Calculated properties

Q: What does PBEsol on rescaled r2SCAN geometries give for C trapped at a vacancy of Al in OsAl [Pm-3m] (C next to 4 Os and 1 Al) (remark: not checked against measurements; the lone vacancy reconstructs, with one Os atom moved from its own site to a site of Al)?
A: The binding energy E<sub>b</sub> between the vacancy and the C interstitial (zero-point vibrations omitted, positive if binding is favourable) is 0.75 eV and the trapping energy of interstitial carbon at the vacancy (positive if trapping is favourable, including r2SCAN zero-point energy) is 0.77 eV.

Q: What does DFT-r2SCAN give for an aluminum-on-titanium antisite in Al<sub>3</sub>Ti [I4/mmm] (Strukturbericht D0_22)?
A: The relaxation volume in a 256-site supercell is 1.9 Å³, the d<sub>min</sub>(defect–Al) is 2.75 Å and the net atomic charge of the Al defect atom from Bader analysis is 0.08 e.

Q: What does r2SCAN molecular dynamics give for one impact of a neutral 15 eV He atom on W(100) without adsorbates (normal incidence, impact parameters 1.21 and 1.58 Å to two top-layer W atoms, slab at 0 K, depth measured from the topmost host atom, positive inward) (remark: one trajectory, not a mean)?
A: The slab kinetic energy at 0.5 fs is 0.00 eV, the slab kinetic energy at 2.9 fs is 0.00 eV, the slab kinetic energy at 5.4 fs is 0.00 eV, the slab kinetic energy at 7.8 fs is 0.00 eV, the slab kinetic energy at 10.5 fs is 0.02 eV and the slab kinetic energy at 14 fs is 0.22 eV.

Q: What does PBEsol ΔSCF on HSE06 geometries give for a Si atom (bonded to 4 O at 1.59 to 1.64 Å; 2.2 Å from the defect's centre; 3.0 Å into the amorphous SiO2 from the interface) at interstitial H (charge +1; 2.2 Å into the amorphous SiO2 from the interface) in a stack of m-HfO<sub>2</sub>(001) on a-SiO<sub>2</sub> (remark: atoms' shifts narrowly missed their lab check; one small model of the interface; includes a wider rearrangement of the stack; the frozen core made Si's shifts 12% too large in test molecules)?
A: The Si 2p core-electron binding energy shift (ΔCEBE), zeroed at the interior average of the amorphous SiO<sub>2</sub> film without the defect is -0.14 eV, the Si 2p initial-state shift with respect to the average binding energy in the interior of the amorphous SiO<sub>2</sub> without the defect is 0.00 eV and the ΔBE(Si 2p), final-state component, w.r.t. avg. BE inside defect-free a-SiO<sub>2</sub> is -0.14 eV.